Calculated properties

Compound; Symmetry; Case; Method; Remark; Result
bare W(100) surface; -; one impact of a neutral 8 eV He atom, incident along the normal, on a line that passes 0.46 Å from W at the top and 1.80 Å from W 1.5 Å below the top, slab at 0 K; r²SCAN molecular dynamics; "not checked against measurements; one trajectory, not a mean"; "kinetic energy of the reflected He 7.52 eV; share of its energy that the reflected He keeps 94.0 %; exit angle of the reflected He (from the normal) 39 degrees; scattering angle of the reflected He (from its incident direction) 141 degrees"
the aqueous equilibrium [Ti(C2H4NO2)(OH)3(H2O)] + C2H5NO2 ⇌ [Ti(C2H4NO2)2(OH)2] + 2 H2O; -; ligand, in any protonation state: glycinate; ωB97M-V/SMD//B3LYP-D4 with 12 explicit outer waters; not checked against measurements, and ωB97M-V/SMD's mean absolute error on binding constants is 1.8 log units; "log10 of the equilibrium constant at 25 °C -2.2; standard Gibbs energy of reaction at 25 °C 12.5 kJ/mol"
zinc-blende Si₀.₅Ge₀.₅; F4̄3m, No. 216; native Si interstitial (Siᵢ), an ordered alloy, charge 0, atom: Ge with 4 Si at 2.39 to 2.58 Å and 1 Ge at 2.63 Å, bonded to the defect's own Ge; r²SCAN; leaves out electrons in basins with no nucleus; "Bader charge of Ge (ground state) -0.37 e; change in the Bader charge of Ge (from the perfect crystal) -0.02 e"
amorphous Ga-Zn oxide (Ga:Zn = 1:2); -; "Zn atom (neighbours O at 1.91, 1.93, 2.05 and 2.08 Å; nearest metal Zn at 2.92 Å; 4.96 Å from the defect) at an O vacancy holding one H (charge 0; as H on metal; the missing O was bonded to 2 Ga and 2 Zn; nearest metals Ga at 1.8 Å, Zn at 2.6 Å, Zn at 2.8 Å, Zn at 3.3 Å and Ga at 3.4 Å)"; LAK on r²SCAN geometries; "a learned potential made the glass; this form is never the stable one in HSE06"; "net s spin on the atom (in its PAW sphere) -0.002 electrons; net p spin on the atom (in its PAW sphere) -0.003 electrons; net d spin on the atom (in its PAW sphere) 0.002 electrons"
Mo; Im-3m; N trapped at a vacancy, N next to 5 Mo, including the vacancy's formation, N taken from N2 gas; PBEsol on rescaled r²SCAN geometries; not checked against measurements; "solution energy (without zero-point energy) 1.32 eV; solution energy (with zero-point energy from r2SCAN) 1.34 eV"
SiH3(NMe2) adsorbed on hydroxylated monoclinic HfO2(-111), with 2.3 terminal OH and 2.3 bridging OH per nm²; -; coverage 0.76 per nm², intact; r²SCAN+rVV10; -; "deformation energy of the surface 1.38 eV; deformation energy of the adsorbate 2.59 eV; interaction energy of the deformed adsorbate and surface -5.50 eV; nonlocal dispersion term of the adsorption energy -0.55 eV"
NiAl; Pm3̄m, No. 221; free-standing [110] nanowire (d = 0.61 nm), 10 atoms per unit cell, composition Al₅Ni₅, T = 300 K, transport along the wire axis; r²SCAN; "not checked against measurements; magnetic here, unlike the bulk, perhaps spuriously; functionals differ widely on its moments; its moments gain little, and may vanish with more k-points"; "ballistic conductance 4.00 G₀; ballistic conductance per cross-sectional area 1.07 ×10¹⁵ S/m²; ratio to the bulk's ballistic conductance per area 1.04; ratio to the bulk's conductivity (at the same constant relaxation time) 0.792; share of the ballistic conductance in the majority spin channel 54 %"
two-atom system of uncharged Zr and Sb in free space; -; lowest state identified, atoms colliding head-on, vs. initial relative kinetic energy; scalar-relativistic PBE0; not checked against measurements; "distance of closest approach (at 1 eV) 2.039 Å; distance of closest approach (at 3 eV) 1.954 Å; distance of closest approach (at 10 eV) 1.776 Å; distance of closest approach (at 30 eV) 1.530 Å; distance of closest approach (at 100 eV) 1.225 Å; distance of closest approach (at 300 eV) 0.950 Å"
adsorbate-free anatase TiO₂(101); -; ordered monolayer of the sulfonic acid C6H6O3S (R-SO3H → RSO3* + H*, R = phenyl, H* on a surface anion); optB88-vdW on rev-vdW-DF2 geometries; "not checked against measurements; a small difference, which magnifies errors"; "reaction energy per added molecule (on going from 2.58 to 3.45 per nm², negative if favourable) -2.1 eV; reaction energy per added molecule (on going from 3.45 to 5.17 per nm², negative if favourable) -0.7 eV"
bixbyite In₂O₃; -; Sc at the In position (ScIn), In site with C2 symmetry, neutral charge state; r²SCAN; -; "distance from Sc to O (the 2 nearest O) 2.10 Å; stretching force constant between Sc and O (the 2 nearest O) 4.2 eV/Å²; distance from Sc to O (the 3rd to 4th nearest O) 2.15 Å; stretching force constant between Sc and O (the 3rd to 4th nearest O) 3.0 eV/Å²; distance from Sc to O (the 5th to 6th nearest O) 2.21 Å; stretching force constant between Sc and O (the 5th to 6th nearest O) 1.9 eV/Å²"
CH₂C(CH₂)N* → CH₂CN* + CH₂* on Ni/Si-terminated NiSi(111); -; -; harmonic transition-state theory on r²SCAN+rVV10//rev-vdW-DF2; "the same calculation in rev-vdW-DF2 missed its lab check on barriers; the surface itself rearranges"; "log10 of the forward rate constant in s⁻¹ (200 °C) -8.4; log10 of the forward rate constant in s⁻¹ (300 °C) -4.6; log10 of the forward rate constant in s⁻¹ (400 °C) -1.9; log10 of the backward rate constant in s⁻¹ (300 °C, per site at unit coverages) -2.6"
atomic F adsorbed on α-cristobalite SiO2(101) with 4.9 single silanols per nm²; -; coverage 0.61 per nm², reacted: HF (with H from the surface, unbound); rev-vdW-DF2//r²SCAN+rVV10; "the same calculation in r2SCAN+rVV10 missed its lab check; other products may be lower"; reactive adsorption energy from the gas (negative if exothermic) -1.36 eV
the reaction IrCl(CO)3* + H* → Ir(CO)3* + HCl* on Al/Ir-terminated IrAl(110); -; -; optB88-vdW//rev-vdW-DF2; "the same calculation in rev-vdW-DF2 missed its lab check; an earlier saddle may be higher"; activation barrier from the separately adsorbed reactants 0.89 eV
SiMe3(NMe2) adsorbed on amorphous InGaZnO4 with 6.9 OH per nm²; -; adsorbed as the whole molecule, 0.86 per square nanometre; r²SCAN+rVV10; "one small patch, and a learned potential made the glass; the surface is metastable, as it has a lower form"; "shortest hydrogen bond (O-H···N, from the surface's H to the acceptor) 1.64 Å; largest change in Si-N bond length on adsorption 0.041 Å; largest change in C-N bond length on adsorption 0.019 Å; largest change in Si-C bond length on adsorption -0.012 Å"
clean Si(100)-p(2×2) surface with asymmetric dimers; -; "surface Si atom (bonded to 3 Si, and to Cl of the adsorbate; 0.3 Å below the adsorbate-free surface's top heavy atom) beside reacted SiMe2Cl2 (split into C2H6ClSi (on Si) and Cl (on Si)), surface concentration Γ = 0.85 nm⁻²"; r²SCAN+rVV10; other products may be lower; "shortest bond length Si-Si 2.36 Å; longest bond length Si-Si 2.41 Å; bond length Si-Cl (to the adsorbate) 2.09 Å"
Pd₂Si; P6̄2m, No. 189; free-standing [0001] nanowire (d = 0.56 nm), 6 atoms/cell, cell formula Pd₄Si₂; RPBE on rescaled r²SCAN geometries; "this method missed its lab check on elements' work functions; partly reconstructed from the ideal cut"; work function 3.86 eV
alpha-Al₂O₃; -; F–vacancy defect pair (FO–VO), charge 0, spin 1/2, about C1 symmetry, nucleus: Al with 3 O at 1.87 to 2.05 Å, with the most spin; r²SCAN on HSE06 geometries; the isotropic part lacks core polarization; "isotropic ²⁷Al hyperfine coupling a 123 MHz; axial ²⁷Al hyperfine coupling b (A∥ = a + 2b) 33.4 MHz"
clean Ge(001) 2×1; -; "reaction AsH3(g) → AsH2* + H* (dissociative adsorption; AsH2 goes to the Ge atom and H to the Sn atom) at neighbouring atoms of two dimers in one row (bare Ge and bare Sn), 2.56 nm² simulation cell"; r²SCAN+rVV10; the adsorbed state is at another site; "zero-point correction to the activation barrier (from the adsorbed state) -0.10 eV; zero-point correction to the adsorption energy before reaction 0.06 eV"
the gas-phase reaction Sc(Me-amd)Cp2 → Sc(Me-amd)Cp + Cp; -; Me-amd: N,N'-dimethylacetamidinate; PBE0-D3(BJ); not checked against measurements; "reaction enthalpy at 298 K 393.5 kJ/mol; reaction entropy at 298 K and 1 bar 210 J/(mol K)"
CHC(O)O/Ru(101̄5) adsorption system; -; -; rev-vdW-DF2; -; "net Bader charge on the adsorbate -1.20 e; work function change on adsorption (one adsorbate per 1.35 nm²) 0.11 eV; highest harmonic wavenumber of the adsorbate 2817 cm-1"
H₃PO₄-induced Si–C bond rupture in Si(OH)₃-CH₂SiH₃ (a molecular model of SiC or SiCO) in aqueous media; -; with 3 extra water molecules treated explicitly, 1 mol L⁻¹ etchant, via a dissociative pathway; PBE0-D3(BJ)/SMD//B3LYP-D4; "this method missed its lab check; in ωB97M-V/SMD it lies below a neighboring minimum, so is no barrier from that side"; "Gibbs energy of the first transition state relative to the separated reactants (H transfer, 25 °C) 133.1 kJ/mol; Gibbs energy of the second transition state relative to the separated reactants (Si-C breaks and H transfer, 25 °C) 126.4 kJ/mol; Gibbs energy of the third transition state relative to the separated reactants (H transfer, 25 °C) 113.2 kJ/mol"
the gas-phase dissociation FeF2⁺ → FeF + F⁺; -; -; ωB97M-V//ωB97X-D3(BJ); "not checked against measurements; a ground state's spin is unsure"; dissociation energy at 0 K 12.28 eV
Al₂O₃ on InAs(001) with In termination; -; "O atom (bonded to 2 Al at 1.73 to 1.77 Å and 1 In at 2.35 Å; 1.3 Å into the amorphous Al2O3 from the interface) in a stack"; HSE; one small model of the interface; intrinsic-atomic-orbital (IAO) charge of O (ground state) -0.90 e
*CH₂C(O)CHCHCHCH + *O → *CHCHCHCHC(CH)O + *OH on Ir(211); -; -; rev-vdW-DF2; not checked against measurements; reaction energy (each species adsorbed separately) -0.02 eV
HfZrO4; Cmmm; C on Hf's site; r²SCAN with HSE06 band edges; "a further charge may be stable; the carriers may be the host's own; a charge may not be stable"; highest stable charge 4 e
one Cu atom on free-standing pristine monolayer h-BN; -; -; HSE06+rVV10 on r²SCAN+rVV10 geometries; not checked against measurements; barrier to pass through the sheet from where it lands 6.96 eV
amorphous AlOF; -; top Al atom (originally bonded to 4 F and 2 O) carrying 2 Br (the surface has 2 F fewer), for a reconstructed variant of the surface, lateral cell area 1.39 nm²; r²SCAN+rVV10; "a state may be metastable; one site of one small amorphous model"; "Bader charge of the Al atom 2.57 e; total Bader charge of the ligands -1.56 e; outward displacement of the Al atom -0.05 Å; length of the Al atom's shortest bond to the surface 1.83 Å; number of the Al atom's remaining bonds to the surface 4"
short-circuited HfN(111)/GaN(0001)/HfN(111) capacitor with a wurtzite film and N-terminated electrodes; -; 8 cation layers, rock-salt HfN strained to match the film, abrupt interfaces, single domain, layers numbered along the polarization direction; r²SCAN+rVV10; "not checked against measurements; an electrode reconstructed"; "mean cation Bader charge in cation plane 1 1.59 e; mean cation Bader charge in cation plane 2 1.62 e; mean cation Bader charge in cation plane 3 1.62 e; mean cation Bader charge in cation plane 4 1.62 e; mean cation Bader charge in cation plane 5 1.62 e; mean cation Bader charge in cation plane 6 1.62 e"
the aqueous oxidation of the In-N bond of In(OH)2(H2O)-NH2 (a cluster model of InN) by H2O2; -; 3 further explicit waters, etchant at 1 mol/L, multistep oxidation; ωB97M-V/C-PCM//B3LYP-D4; "this method missed its lab check; includes the metal's uptake of water; the metal may hold too few waters"; "Gibbs energy of the reactant complex relative to the separated reactants (25 °C) -24.6 kJ/mol; Gibbs energy of the first transition state relative to the separated reactants (In-O forms, 25 °C) 29.7 kJ/mol; Gibbs energy of the intermediate relative to the separated reactants (with the bond whole and a new group other than water on the metal, 25 °C) -18.1 kJ/mol; Gibbs energy of the product complex relative to the separated reactants (25 °C) -103.3 kJ/mol"
3C-SiC (F-43m) with B on 0.926% of the Si sites (4.5×10²⁰ cm⁻³); -; periodic array of neutral dopants, at the undoped r2SCAN lattice, no spin-orbit coupling; TASK on r²SCAN geometries; not checked against measurements; "shift of the valence band edge on doping (aligned at the host's cores) 0.074 eV; spectral weight kept by the valence band edge 93 %; share of the valence band edge on B 0.9 %; shift of the conduction band edge on doping (aligned at the host's cores) 0.039 eV; spectral weight kept by the conduction band edge 100 %; share of the conduction band edge on B 0.1 %"
rutile MgF2; P42/mnm; interstitial N; DD-RSH-CAM; "the guest may have taken a host atom's site; this charge state isn't settled"; distance from the N atom to its nearest neighbour, Mg (charge -2) 1.96 Å
pseudomorphic Al₀.₂₅Ga₀.₇₅N layer on a GaN(0001) substrate; -; "Ga atom (bonded to 4 N at 1.95 to 1.97 Å; 4.9 Å from the defect's centre; 1.0 Å into the Al0.25Ga0.75N from the interface at the N face (000-1) of GaN) at interstitial H (charge -1; 0.3 Å into the Al0.25Ga0.75N from the interface at the N face (000-1) of GaN) in a stack"; r²SCAN ΔSCF on HSE06 geometries; "atoms' shifts narrowly missed their lab check; one small model of the interface; the alloy is an ordered stand-in"; core-level Ga 2p binding-energy shift (relative to the same atom without the defect) -0.30 eV